Computed values

strained cells' stresses (r2SCAN) predicts that AgP2 [P21/c] (temperature: 600, bands: hse06, carriers: holes, doping: 19) has a longitudinal elastic constant cl (input to AMSET) of 112 GPa.

Experiment gives AuBr (phase not stated) a density of 7.9 g/cm³ and a cohesive energy of 494 kJ/mol (heats of formation). r2SCAN+rVV10 predicts that AuBr [F-43m] has a ρ of 7.97 g/cm^3, a signed distance to the hull of all other phases (positive above) of 346 meV/atom, a cohesion energy of 2.42 eV/atom and a DOS at EF of 0.02 per eV per atom.

r2SCAN+U gives LiYVWO6 [P4_2/n] a mean atomic volume of 11 Å³ per atom.

r2SCAN gives Li2LaScCd2BiSbAs2 [P3m1] a shear modulus of elasticity of 32 GPa and an elastic modulus of 79 GPa.

r2SCAN gives Na2BaO [P4/nmm] a mean atomic volume of 29 Å³ per atom.

r2SCAN predicts that a Ta4Ga2C(111) slab [Fd-3m] has a surface energy σ of 2.2 J m⁻².

r2SCAN predicts that an AlTaN2(10-11) slab [P6_3/mmc] has a surface energy σ of 2.6 J m⁻².

HSE06 gives Li2Ni19Si6O32 [C2/m] a calculated Eg of 4.1 eV.

r2SCAN gives Ti4TaN5 [P6_3/mmc] a magnetic moment of 0.0 μB per atom.

HSE06+D3 gives (OF2)(CF4) [Cmm2] a calculated smallest valence-to-conduction band separation at the same k-point of 6.60 eV, a ρ of 1.76 g/cm^3 and a signed distance to the hull of all other phases (positive above) of 32 meV/atom.

r2SCAN gives Ca3MoN3 [P63/m] a mean atomic volume of 18 Å³ per atom.

r2SCAN gives ordered ZnGe0.5Si0.5N2 [P2_1] a ρ of 5.53 g/cm^3, a signed distance to the hull of all other phases (positive above) of 6 meV/atom and a cohesion energy of 4.48 eV/atom.

Measurements on Ga2O3 (C2/m) find a formation enthalpy of -255.8 kcal/mol (298 K, combustion). HSE06 predicts that monoclinic Ga2O3 has a ΔEf of -2.0 eV/atom.

Boltzmann equation in r2SCAN gives LaPtSb [F-43m] (temperature: 300) a mean fractional phonon linewidth at T = 300 K from r²SCAN Boltzmann transport calculations of 11.61 %.

phonons at Γ and the response to a field (r2SCAN+rVV10) predicts that CdTe2 [Pa-3] (temperature: 600, carriers: holes, doping: 19) has a static permittivity entered in the AMSET transport calculation of 21.0 and an effective PO phonon energy ħω_PO of 14 meV.

r2SCAN+rVV10 gives a defect chalcopyrite CdGa2Te4(101) slab a surface energy σ of 0.5 J m⁻².

r2SCAN predicts that ZnBe2Se3 [P3m1] has a shear modulus of elasticity of 44 GPa and an elastic modulus of 110 GPa.

r2SCAN gives Na12MgZn12In4Ge16 [I-43m] a color coordinate difference a* − b* of 5.0.

r2SCANh gives NdWBO6 [P2_1] a total (electronic + ionic) dielectric constant of 13.

r2SCAN gives Ca3MgPd2Ag [Cmcm] a magnetic moment of 0.0 μB per atom.

PBEsol gives Zr3TiPt4 [P1] a ρ of 12.72 g/cm^3, a signed distance to the hull of all other phases (positive above) of 29 meV/atom and a DOS at EF of 0.58 per eV per atom.

HSE06+D3 gives SiSF8 [P-4] a calculated smallest valence-to-conduction band separation at the same k-point of 7.48 eV, a ρ of 2.03 g/cm^3 and a signed distance to the hull of all other phases (positive above) of 70 meV/atom.

r2SCAN predicts that VRe2B [Cmcm] has a magnetic moment of 0.0 μB per atom.

As measured, LaBr3 (hexagonal, P63/m) has a density of 5.1 g/cm³ (298 K). r2SCAN predicts that LaBr3 [R-3] (spin polarization neglected) has a ρ of 3.62 g/cm^3.

r2SCAN gives ZrNb7 [P4/mmm] a mean atomic volume of 19 Å³ per atom.

r2SCAN predicts that Y3GeSe2 [Immm] has a mean atomic volume of 25 Å³ per atom.

r2SCAN gives Li2Mo6N9H [P3m1] a calculated Eg of 0.0 eV.

r2SCAN gives BaPbSi2O6 [Cmcm] a shear modulus of elasticity of 37 GPa and an elastic modulus of 95 GPa.

r2SCAN predicts that a ZrGeO4(001) slab [I4_1/a] has an IP of 7.8 eV.

r2SCAN gives ordered In0.5Al0.5P [I2_12_12_1] a bulk modulus B of 79 GPa.

PBE0 gives OF2 [Aea2] a calculated smallest valence-to-conduction band separation at the same k-point of 7.14 eV, a ρ of 1.46 g/cm^3 and a signed distance to the hull of all other phases (positive above) of 75 meV/atom.

r2SCAN gives the (001) surface of Bi2O2Te [I4/mmm] (remark: may be polar) a surface energy σ of 1.0 J m⁻².